DFT results

| Crystal | Symmetry | Theory | Result | lab value |
|---|---|---|---|---|
| CaGa2O4 | P21 | r²SCAN+rVV10 | density ρ 4.39 g/cc; energy above the convex hull of competing phases 46 meV per atom; cohesive energy per atom 5.26 eV atom⁻¹ | - |
| In8As7P | F-43m, cubic | r²SCAN+rVV10 | density ρ 5.51 g/cc; energy above the convex hull of competing phases 2 meV per atom; cohesive energy per atom 3.24 eV atom⁻¹ | - |
| Mg2PbSiP4 | I-4, tetragonal | r2SCAN | density ρ 3.60 g/cc; energy above the convex hull of competing phases 99 meV per atom; cohesive energy per atom 3.43 eV atom⁻¹ | - |
| ScHfRuRh | F-43m, cubic | r2SCAN | density ρ 10.64 g/cc; energy above the convex hull of competing phases 43 meV per atom; cohesive energy per atom 6.46 eV atom⁻¹; total DOS at the Fermi energy 0.26 per eV per atom | - |
| LaRhGe2 | Cmcm | r2SCAN | density ρ 7.76 g/cc; energy above the convex hull of competing phases -13 meV per atom; cohesive energy per atom 5.21 eV atom⁻¹; total DOS at the Fermi energy 0.44 per eV per atom | - |
| NaLiZn3O4 | Cm, monoclinic | r2SCAN | density ρ 4.70 g/cc; energy above the convex hull of competing phases 11 meV per atom; cohesive energy per atom 3.70 eV atom⁻¹ | - |
| Hg2SiSe4 | I-42m, tetragonal | r²SCAN+rVV10 | density ρ 6.46 g/cc; energy above the convex hull of competing phases 15 meV per atom; cohesive energy per atom 2.80 eV atom⁻¹ | - |
| CuGa2AsTe2 | I-4m2 | r2SCAN | density ρ 5.73 g/cc; energy above the convex hull of competing phases 17 meV per atom; cohesive energy per atom 3.19 eV atom⁻¹ | - |
| Ti3TaAl2C2 | P3m1, trigonal | r2SCAN | density ρ 6.00 g/cc; energy above the convex hull of competing phases 2 meV per atom; cohesive energy per atom 6.32 eV atom⁻¹; total DOS at the Fermi energy 0.34 per eV per atom | - |
| tetragonal TmAgTe2 | - | r2SCAN | density ρ 7.63 g/cc; energy above the convex hull of competing phases 5 meV per atom | density = 7.78 g/cm³ (tetragonal, AgGdTe2 type, X-ray) |
| BaErCd4 | P6/mmm | r2SCAN | density ρ 7.25 g/cc; energy above the convex hull of competing phases -12 meV per atom; total DOS at the Fermi energy 0.65 per eV per atom | - |
| Cu2CoSiO5 | C2/m, monoclinic | r²SCAN+U | density ρ 4.59 g/cc; energy above the convex hull of competing phases 36 meV per atom | - |
| Gd4Mo4O11 | Pbam, orthorhombic | r2SCAN | density ρ 8.02 g/cc; energy above the convex hull of competing phases -43 meV per atom; cohesive energy per atom 6.57 eV atom⁻¹ | - |
| YIrGe | Pnma | r2SCAN | density ρ 10.39 g/cc; energy above the convex hull of competing phases 24 meV per atom; cohesive energy per atom 6.03 eV atom⁻¹; total DOS at the Fermi energy 0.52 per eV per atom | - |
| Sc7Cl12 | R-3 | r2SCAN | density ρ 2.81 g/cc; energy above the convex hull of competing phases 22 meV per atom; cohesive energy per atom 4.38 eV atom⁻¹ | - |
| Dy2CO | R-3m, rhombohedral | r2SCAN | density ρ 9.64 g/cc; energy above the convex hull of competing phases 20 meV per atom | - |
| magnesium metagermanate ilmenite | - | r²SCAN+rVV10 | density ρ 5.00 g/cc; cohesive energy per atom 5.29 eV atom⁻¹ | density = 4.97 g/cm³ (ilmenite) |
| Li5Mg2Ag5 | C2/m, monoclinic | r2SCAN | density ρ 5.13 g/cc; energy above the convex hull of competing phases 18 meV per atom; cohesive energy per atom 2.30 eV atom⁻¹; total DOS at the Fermi energy 0.32 per eV per atom | - |
| Ta3NbW | C2/m, monoclinic | r2SCAN | density ρ 15.55 g/cc; energy above the convex hull of competing phases 16 meV per atom; cohesive energy per atom 7.69 eV atom⁻¹; total DOS at the Fermi energy 1.07 per eV per atom | - |
| Ba2Ga | I4/mmm | vdW-DF3-opt2 | density ρ 4.65 g/cc; energy above the convex hull of competing phases 0 meV per atom; total DOS at the Fermi energy 0.67 per eV per atom | - |
| MgCdBe2Se4 | I-42m, tetragonal | r²SCAN+rVV10 | density ρ 4.50 g/cc; energy above the convex hull of competing phases 80 meV per atom; cohesive energy per atom 3.66 eV atom⁻¹ | - |
| HfTi2N3 | P-3m1, trigonal | r2SCAN | density ρ 8.55 g/cc; energy above the convex hull of competing phases 37 meV per atom; cohesive energy per atom 6.91 eV atom⁻¹; total DOS at the Fermi energy 0.36 per eV per atom | - |
| Mg4GeN4 | P-1, triclinic | r2SCAN | density ρ 3.62 g/cc; energy above the convex hull of competing phases 22 meV per atom; cohesive energy per atom 4.14 eV atom⁻¹ | - |
| chalcopyrite ZnGeSb2 | I-42d, tetragonal | PBEsol | density ρ 5.64 g/cc; energy above the convex hull of competing phases 24 meV per atom; total DOS at the Fermi energy 0.01 per eV per atom | - |